AlIn2P2Sb (space group No. 44), neutral vacant P site (Vac_P) (next to 2 Al and 2 In), 30-atom cell, from the pure elements
functional: PBEsol
E_f: 2.89 eV

AlIn2P3 (space group No. 156), neutral vacant P site (Vac_P) (next to 3 Al and 1 In), 24-atom cell, from the pure elements
functional: PBE
E_f: 3.41 eV

Li2O6PTa (space group No. 146), neutral vacant P site (Vac_P), 40-atom cell, from the pure elements
functional: SevenNet-0+D3(BJ) (machine-learned potential)
E_f: 13.70 eV

ordered Cd0.25Zn0.75O (space group No. 156), neutral vacant Zn site (Vac_Zn) (site 1 of 3), 32-atom cell, from the pure elements
functional: PBEsol
E_f: 5.48 eV

COZr2 (space group No. 123), neutral O interstitial (O_i), 32-atom cell, from the pure elements
functional: PBEsol
E_f: -1.52 eV

ordered In0.5Ga0.5S0.5Se0.5 (space group No. 156), neutral vacant Se site (Vac_Se) (next to 3 Ga), 32-atom cell, from the pure elements
functional: r²SCAN+D3(BJ)-ATM
E_f: 3.35 eV

GeSb2Te4 (space group No. 160), neutral vacant Te site (Vac_Te) (next to 3 Sb), 28-atom cell, from the pure elements
functional: PBEsol
remark: doubtful: it includes the strain energy of another functional's geometry
E_f: 1.59 eV

cubic SrTiO3 (space group Pm-3m), neutral Sr-on-Ti antisite, 35-atom cell, from the pure elements
functional: PBE
E_f: 8.98 eV

wurtzite InP, neutral P interstitial (P_i), 36-atom cell, P-rich
functional: PBEsol
E_f: 2.63 eV

Mo2Si6W (space group No. 21), neutral vacant Mo site (Vac_Mo), 36-atom cell, from the pure elements
functional: PET-OMat-S (machine-learned potential)
E_f: 2.88 eV

Al2CTe (space group No. 160), neutral vacant Al site (Vac_Al) (4-fold site), 28-atom cell, from the pure elements
functional: LDA
remark: doubtful: it includes the strain energy of another functional's geometry
E_f: 2.26 eV

ordered W0.5Mo0.5S2 (space group No. 160), neutral antisite W on the Mo sublattice (W_Mo), 24-atom cell, from the pure elements
functional: LDA
remark: doubtful: it includes the strain energy of another functional's geometry
E_f: 0.18 eV